First-principles data

According to DFT-r2SCAN, ZrO2 (P42/nmc) (tetragonal structure, in tension along [110], other stresses relaxed) (remark: past the first instability in r2SCAN) has a separation of the zirconium–oxygen neighbours most extended by the load at 5% applied tensile strain of 2.440 Å, a separation of the zirconium–oxygen neighbours most extended by the load at 7.5% applied tensile strain of 2.471 Å, a separation of the zirconium–oxygen neighbours most extended by the load at 10% applied tensile strain of 2.507 Å, a separation of the zirconium–oxygen neighbours most extended by the load at 12.5% applied tensile strain of 2.542 Å, a separation of the zirconium–oxygen neighbours most extended by the load at 15% applied tensile strain of 2.582 Å and a separation of the zirconium–oxygen neighbours most extended by the load at 17.5% applied tensile strain of 2.625 Å.